First-principles data

Al3 Ni2 (P-3m1, no. 164), Mg_i by PBEsol (remark: not checked against measurements) -> formation energy relative to that of Mg's most stable site (extreme Ni-rich limit, where a native defect costs no energy) 0.21 eV, formation energy relative to that of Mg's most stable site (extreme Al-rich limit, where a native defect costs no energy) 0.00 eV, formation energy relative to that of Mg's most stable site (chemical potentials midway between their two extremes) 0.00 eV
Ru2Al3 (I4/mmm), Mg on Ru's site by PBEsol (remark: not checked against measurements) -> formation energy relative to that of Mg's most stable site (extreme Ru-rich limit, where a native defect costs no energy) 2.74 eV, formation energy relative to that of Mg's most stable site (extreme Al-rich limit, where a native defect costs no energy) 0.00 eV, formation energy relative to that of Mg's most stable site (chemical potentials midway between their two extremes) 0.92 eV
Al1 Cu1 (C2/m, no. 12), Mg_Cu, copper site, Wyckoff 2a, monoclinic angle β = 125° by RPBE (remark: not checked against measurements) -> formation energy relative to that of Mg's most stable site (extreme Cu-rich limit, where a native defect costs no energy) 1.21 eV, formation energy relative to that of Mg's most stable site (extreme Al-rich limit, where a native defect costs no energy) 0.41 eV, formation energy relative to that of Mg's most stable site (chemical potentials midway between their two extremes) 0.81 eV
Al3 Nb1 (I4/mmm, no. 139), Mg_Nb, tetragonal D0_22-ordered, space group I4/mmm (No. 139) by RPBE (remark: not checked against measurements; may not be converged with the cell's size) -> formation energy relative to that of Mg's most stable site (extreme Al-rich limit, where a native defect costs no energy) 0.00 eV, formation energy relative to that of Mg's most stable site (extreme Nb-rich limit, where a native defect costs no energy) 2.85 eV, formation energy relative to that of Mg's most stable site (chemical potentials midway between their two extremes) 0.94 eV
Al3Zr (I4/mmm), Mg on Al's site, the 4d Al site, D023 structure by PBEsol (remark: not checked against measurements) -> formation energy relative to that of Mg's most stable site (extreme Al-rich limit, where a native defect costs no energy) 1.01 eV, formation energy relative to that of Mg's most stable site (extreme Zr-rich limit, where a native defect costs no energy) 0.00 eV, formation energy relative to that of Mg's most stable site (chemical potentials midway between their two extremes) 0.00 eV
MoSi2 (I4/mmm), Mg on Si's site by r2SCAN (remark: not checked against measurements) -> formation energy relative to that of Mg's most stable site (extreme Mo-rich limit, where a native defect costs no energy) 0.00 eV, formation energy relative to that of Mg's most stable site (extreme Si-rich limit, where a native defect costs no energy) 2.91 eV, formation energy relative to that of Mg's most stable site (chemical potentials midway between their two extremes) 0.00 eV
Al3 Ti1 (I4/mmm, no. 139), Mg_Al, Al 2b site, D0_22 structure by r2SCAN (remark: not checked against measurements) -> formation energy relative to that of Mg's most stable site (extreme Al-rich limit, where a native defect costs no energy) 1.28 eV, formation energy relative to that of Mg's most stable site (extreme Ti-rich limit, where a native defect costs no energy) 0.00 eV, formation energy relative to that of Mg's most stable site (chemical potentials midway between their two extremes) 0.00 eV
Al1 Ni1 (Pm-3m, no. 221), Mg_Al by PBEsol (remark: not checked against measurements) -> formation energy relative to that of Mg's most stable site (extreme Ni-rich limit, where a native defect costs no energy) 0.00 eV, formation energy relative to that of Mg's most stable site (extreme Al-rich limit, where a native defect costs no energy) 0.00 eV, formation energy relative to that of Mg's most stable site (chemical potentials midway between their two extremes) 0.00 eV